At the DFT (r2SCAN) level, a (2-1-16)-oriented surface of lithium hexafluoroniobate (LiNbF6) in R-3, rhombohedral (top layer half a plane of F, then F, 2 F, LiNb, half a plane of F and F) shows a surface energy of 0.21 J m-2.
At the r2SCAN+rVV10 level, the (010) Te2SeO7 surface in Pmn21, orthorhombic (top layer O, then Se, 2 O and O) shows a surface energy of 0.35 J m-2.
According to DFT (r2SCAN), the (0001) Ga2Rh3Sc surface in P-3m1, trigonal (top layer half a plane of Sc, then Rh) has a surface energy of 1.84 J m-2.
According to DFT (r2SCAN), a (100)-oriented surface of vlodavetsite (Ca2Al(SO4)2ClF2·4H2O) (top layer O, then O2H2) has a surface energy of 0.44 J m-2.
According to r2SCAN+U, the (10-14) ilmenite-type manganese metastannate surface (top layer O, then 2 O) has a surface energy of 1.10 J m-2.
According to r2SCAN+rVV10, the (100) ordered Hf0.5Zr0.5Se2 surface in C2/m, monoclinic (top layer 2 Se, then HfZr) has a surface energy of 0.14 J m-2.
At the DFT (r2SCAN) level, the (100) GaHo3O6 surface in Cmc21, orthorhombic (top layer half a plane of O, then Ho, half a plane of O and HoGaO2) shows a surface energy of 1.66 J m-2.
According to r2SCAN+rVV10, the (201) surface of Bi4SeS5 in C2/m (ending in half a plane of Se over S) has a surface energy of 0.31 J m-2.
At the DFT (r2SCAN) level, the (110) Ti3Ba4O10 surface in Fmm2, orthorhombic (top layer half a plane of O, then half a plane of O, BaO, Ti, half a plane of O and BaO) shows a surface energy of 1.08 J m-2.
At the DFT (r2SCAN) level, the (01-1) γ-copper molybdate surface (top layer 3 O, then O) shows a surface energy of 0.24 J m-2.
At the DFT (r2SCAN) level, the (111) Ga2In6PtO8 surface in Fm-3m, cubic (top layer 3 O, then In3Ga) shows a surface energy of 0.68 J m-2.
At the r2SCAN+rVV10 level, the (331) vacancy-ordered double perovskite cesium hafnium iodide surface (top layer 2 I (out of CsI3), then CsI (out of CsI3) and Hf) shows a surface energy of 0.17 J m-2.
At the DFT (r2SCAN) level, the (10-1) surface of La3AlCrS7 in P21 (ending in 0.5 S (out of LaS) over half a plane of Cr, S, S, LaS0.5 (out of LaS) and LaS) shows a surface energy of 0.76 J m-2.
At the DFT (r2SCAN) level, the (010) Al3Ca2Si4 surface in Cmc21, orthorhombic (top layer 2 Si, then Al) shows a surface energy of 0.76 J m-2.
At the DFT (r2SCAN) level, the (001) PdTiGe surface in Pnma, orthorhombic (top layer Pd, then Ge) shows a surface energy of 1.95 J m-2.
According to r2SCAN+rVV10, the (101) chalcopyrite In0.5Ga0.5Sb surface (top layer half a plane of Sb, then In) has a surface energy of 0.72 J m-2.
At the DFT (r2SCAN) level, the (131) surface of LaPdGe2 in Cmcm (ending in Pd over Ge) shows a surface energy of 0.94 J m-2.
According to r2SCAN+rVV10, the (100) Tl4S3 surface in P21/c, monoclinic (top layer S, then 2 Tl) has a surface energy of 0.39 J m-2.
According to DFT (r2SCAN), the (100) Zn3Yb2Ge3 surface in C2/m, monoclinic (top layer YbZn, then Zn) has a surface energy of 0.98 J m-2.
At the r2SCAN+U level, the (0001) surface of GaVO3 in P63/mmc (ending in half a plane of GaO over O) shows a surface energy of 1.40 J m-2.
At the DFT (r2SCAN) level, the (1-10) Al3Ca8 surface in P-1, triclinic (top layer Ca, then Ca and Ca2Al2) shows a surface energy of 0.70 J m-2.
According to DFT (r2SCAN), the (001) RuTbB2 surface in Pnma, orthorhombic (top layer Ru, then Tb) has a surface energy of 2.46 J m-2.
At the r2SCAN+rVV10 level, a (001)-oriented surface of tantalum triselenide (TaSe3) in P21/m, monoclinic (top layer Se, then Se and Se) shows a surface energy of 0.28 J m-2.
According to DFT (r2SCAN), the (112) GaAu4Sr2Si3 surface in P-4m2, tetragonal (top layer AuSi, then Sr2Au2GaSi) has a surface energy of 0.80 J m-2.
At the DFT (r2SCAN) level, the (01-11) Dy2O2CN2 surface in P-3m1, trigonal (top layer O, then N) shows a surface energy of 0.80 J m-2.
At the DFT (r2SCAN) level, the (111) ZnTb surface in Pm-3m, cubic (top layer half a plane of Zn, then Tb) shows a surface energy of 1.25 J m-2.
At the DFT (r2SCAN) level, the (110) Rh6La2B surface in Fm-3m, cubic (top layer half a plane of Rh, then La2Rh2B) shows a surface energy of 1.63 J m-2.
According to DFT (r2SCAN), the (001) RuBa2O2Se2 surface in C2/m, monoclinic (top layer BaSe, then O) has a surface energy of 0.32 J m-2.
According to r2SCAN+U, the (110) Mn2CaSr3O8 surface in P4mm, tetragonal (top layer half a plane of O, then Sr3CaMn2O4) has a surface energy of 1.15 J m-2.
At the DFT (r2SCAN) level, the (101) surface of Sc2SbSe in Pmmn (ending in SbSe over 2 Sc) shows a surface energy of 0.86 J m-2.
According to DFT (r2SCAN), the (010) CoMnB3 surface in Cmcm, orthorhombic (top layer Co, then B) has a surface energy of 2.39 J m-2.
According to DFT (r2SCAN), the (110) half-Heusler RuTaSb surface (top layer RuTaSb, then RuTaSb) has a surface energy of 2.04 J m-2.